Task: estimate the r²SCAN result for Co$_{2}$TiY$_{2}$ (space group Immm, No. 71).
Answer: mean Bader basin volume (Y) 16.9 Å³, mean Bader basin volume (Ti) 16.6 Å³ and mean Bader basin volume (Co) 23.1 Å³

Q: What does r²SCAN give for Fe$_{3}$S$_{2}$Sn$_{2}$ (space group R$\bar{3}$m, No. 166)?
A: The mean Bader basin volume (Fe) is 12.0 Å³, the mean Bader basin volume (Sn) is 21.2 Å³ and the mean Bader basin volume (S) is 20.3 Å³.

Q: What does r²SCAN give for hexagonal ReB2 (space group P63/mmc)?
A: The mean Bader basin volume (Re) is 13.2 Å³ and the mean Bader basin volume (B) is 7.0 Å³.

Task: estimate the r2SCAN+rVV10 result for C$_{17}$H$_{13}$ClO$_{2}$ (space group P2$_{1}$, No. 4).
Answer: mean Bader basin volume (C) 10.1 Å³, mean Bader basin volume (H) 6.6 Å³, mean Bader basin volume (O) 14.5 Å³ and mean Bader basin volume (Cl) 31.2 Å³

Task: estimate the r²SCAN result for In$_{8}$Pd$_{4}$Y (space group I4/mmm, No. 139).
Answer: mean Bader basin volume (Y) 18.1 Å³, mean Bader basin volume (Pd) 19.7 Å³ and mean Bader basin volume (In) 20.8 Å³

Q: What does r2SCAN+rVV10 give for C$_{16}$H$_{13}$NO$_{4}$ (space group P$\bar{1}$, No. 2)?
A: The mean Bader basin volume (C) is 10.1 Å³, the mean Bader basin volume (H) is 6.1 Å³, the mean Bader basin volume (O) is 15.4 Å³ and the mean Bader basin volume (N) is 7.1 Å³.

Q: What does r2SCAN+rVV10 give for PdPtTe$_{3}$ (space group R$\bar{3}$, No. 148)?
A: The mean Bader basin volume (Pd) is 18.8 Å³, the mean Bader basin volume (Pt) is 21.2 Å³ and the mean Bader basin volume (Te) is 27.8 Å³.

Q: What does r²SCAN give for Ca$_{4}$CuPd$_{2}$ (space group Cm, No. 8)?
A: The mean Bader basin volume (Ca) is 17.4 Å³, the mean Bader basin volume (Pd) is 39.1 Å³ and the mean Bader basin volume (Cu) is 37.4 Å³.

Task: estimate the r²SCAN result for RbPb2IO6 (space group P21/c).
Answer: mean Bader basin volume (Rb) 24.3 Å³, mean Bader basin volume (Pb) 23.3 Å³, mean Bader basin volume (I) 8.6 Å³ and mean Bader basin volume (O) 14.7 Å³

Task: estimate the r²SCAN result for larnite (Ca$_{2}$O$_{4}$Si).
Answer: mean Bader basin volume (Ca) 11.7 Å³, mean Bader basin volume (Si) 2.8 Å³ and mean Bader basin volume (O) 14.9 Å³

Q: What does r²SCAN give for BaLa$_{2}$O$_{5}$Pt (space group P4/mbm, No. 127)?
A: The mean Bader basin volume (Ba) is 23.6 Å³, the mean Bader basin volume (La) is 17.3 Å³, the mean Bader basin volume (Pt) is 19.1 Å³ and the mean Bader basin volume (O) is 12.9 Å³.

Q: What does r²SCAN give for NiSbZr (space group F$\bar{4}$3m, No. 216)?
A: The mean Bader basin volume (Zr) is 15.2 Å³, the mean Bader basin volume (Ni) is 15.3 Å³ and the mean Bader basin volume (Sb) is 26.7 Å³.

Task: estimate the r²SCAN result for AuBa$_{4}$Pd$_{3}$ (space group Pmm2, No. 25).
Answer: mean Bader basin volume (Ba) 29.5 Å³, mean Bader basin volume (Pd) 32.9 Å³ and mean Bader basin volume (Au) 35.0 Å³

Q: What does r²SCAN give for In$_{6}$O$_{12}$RaSr$_{2}$ (space group P$\bar{6}$, No. 174)?
A: The mean Bader basin volume (Ra) is 24.8 Å³, the mean Bader basin volume (Sr) is 15.2 Å³, the mean Bader basin volume (In) is 12.0 Å³ and the mean Bader basin volume (O) is 13.5 Å³.

Task: estimate the r²SCAN result for MgRhZn (space group Imma, No. 74).
Answer: mean Bader basin volume (Mg) 6.3 Å³, mean Bader basin volume (Rh) 25.3 Å³ and mean Bader basin volume (Zn) 15.2 Å³

Q: What does r2SCAN+rVV10 give for Sc$_{3}$SnTe$_{2}$ (space group C2/m, No. 12)?
A: The mean Bader basin volume (Sc) is 12.5 Å³, the mean Bader basin volume (Sn) is 38.0 Å³ and the mean Bader basin volume (Te) is 38.2 Å³.